DFT results

[DFT (PBEsol)] Co₂FeAl(110) slab (P4/mmm), t_film = 8.1 Å: density of electronic states g(E) within roughly 0.2 eV on either side of the Fermi level = 0.665 states/eV per atom, spin polarization around the Fermi energy = -37.49 %, maximum site-projected spin moment = 2.934 μ_B
[DFT (PBEsol)] NiSb2 (Pnnm), (010) surface, 12.7 Å film: density of electronic states g(E) within roughly 0.2 eV on either side of the Fermi level = 0.552 states/eV per atom
[DFT (PBEsol)] Co2PtNi2 (R3m), (11-20) surface, 5.1 Å film: density of electronic states g(E) within roughly 0.2 eV on either side of the Fermi level = 1.354 states/eV per atom, spin polarization around the Fermi energy = -77.70 %, maximum site-projected spin moment = 1.947 μ_B
[WC] silver (Ag), (101̄0)-oriented film, film thickness ~7 Å (remark: doubtful): density of electronic states g(E) within roughly 0.2 eV on either side of the Fermi level = 0.256 states/eV per atom
[PBE+D3(BJ)] monteponite (cadmium oxide), (001) face, t_film = 21.2 Å: density of electronic states g(E) within roughly 0.2 eV on either side of the Fermi level = 0.044 states/eV per atom
[DFT (PBEsol)] NiAs-type chromium antimonide(101̄0) slab (P6₃/mmc), t_film = 13.7 Å: density of electronic states g(E) within roughly 0.2 eV on either side of the Fermi level = 0.516 states/eV per atom, spin polarization around the Fermi energy = 36.76 %, maximum site-projected spin moment = 2.978 μ_B
[DFT (PBEsol)] Au, (111) film, about 7 Å thick, with Cu for the outermost Au: density of electronic states g(E) within roughly 0.2 eV on either side of the Fermi level = 0.345 states/eV per atom
[DFT (PBE)] zirconium nitride (ZrN), (101̄0)-oriented film, approximately 8 Å thick, with W on the outermost Zr sites: density of electronic states g(E) within roughly 0.2 eV on either side of the Fermi level = 0.636 states/eV per atom
[DFT (PBEsol)] HfTa₂C₃(001) slab (I4/mmm), t_film = 13.5 Å: density of electronic states g(E) within roughly 0.2 eV on either side of the Fermi level = 0.327 states/eV per atom
[rev-vdW-DF2] TaNb₃Ru₄, (010)-oriented film, about 12 Å thick, orientation given in the ordered crystal's axes, with tungsten in place of the outermost niobium: density of electronic states g(E) within roughly 0.2 eV on either side of the Fermi level = 0.866 states/eV per atom
[WC] RhAl₃(111) slab (Pm3̄m), t_film = 4.4 Å: density of electronic states g(E) within roughly 0.2 eV on either side of the Fermi level = 0.361 states/eV per atom
[DFT (PBE)] MoPH (P-6m2), (11-20) surface, 9.1 Å film: density of electronic states g(E) within roughly 0.2 eV on either side of the Fermi level = 0.403 states/eV per atom
[DFT (PBEsol)] WC-type molybdenum mononitride(112̄0) slab (P6̄m2), t_film = 7.1 Å: density of electronic states g(E) within roughly 0.2 eV on either side of the Fermi level = 0.703 states/eV per atom
[DFT (PBE)] Ti2Nb3CN4 (Immm): density of electronic states g(E) within roughly 0.2 eV on either side of the Fermi level = 0.420 states/eV per atom
[vdW-DF-C09] TaNb₃V₂C₆(100) slab (C2/m), t_film = 4.6 Å: density of electronic states g(E) within roughly 0.2 eV on either side of the Fermi level = 0.668 states/eV per atom
[r2SCAN meta-GGA] ThPd₂Si₂(100) slab (I4/mmm), t_film = 10.4 Å: density of electronic states g(E) within roughly 0.2 eV on either side of the Fermi level = 0.619 states/eV per atom
[r2SCAN meta-GGA] Nb2AlC MAX phase (P63/mmc), (10-10) surface, 5.4 Å film (remark: doubtful): density of electronic states g(E) within roughly 0.2 eV on either side of the Fermi level = 0.479 states/eV per atom
[DFT (PBE)] L12 PdAu3 (Pm-3m), (111) surface, 7.0 Å film (remark: doubtful): density of electronic states g(E) within roughly 0.2 eV on either side of the Fermi level = 0.257 states/eV per atom
[DFT (PBEsol)] Li₃Ga₂ (R3̄m): density of electronic states g(E) within roughly 0.2 eV on either side of the Fermi level = 0.184 states/eV per atom
[DFT (PBE)] Zr₂Ti₂NbN₅(010) slab (Immm), t_film = 4.4 Å: density of electronic states g(E) within roughly 0.2 eV on either side of the Fermi level = 0.572 states/eV per atom
[DFT (PBE)] palladium (Pd): density of electronic states g(E) within roughly 0.2 eV on either side of the Fermi level = 2.267 states/eV per atom, Fermi velocity averaged over the Fermi surface = 2.766 10⁵ m/s
[r2SCAN meta-GGA] ZrSb, (001)-oriented film, film thickness ~8 Å: density of electronic states g(E) within roughly 0.2 eV on either side of the Fermi level = 0.449 states/eV per atom
[DFT (PBEsol)] B2 cobalt monosilicide(110) slab, t_film = 9.7 Å: density of electronic states g(E) within roughly 0.2 eV on either side of the Fermi level = 0.647 states/eV per atom, spin polarization around the Fermi energy = -2.13 %, maximum site-projected spin moment = 0.503 μ_B
[DFT-LDA] TiSn2Se6 (R-3), sheet, 2 layers (remark: doubtful): density of electronic states g(E) within roughly 0.2 eV on either side of the Fermi level = 0.321 states/eV per atom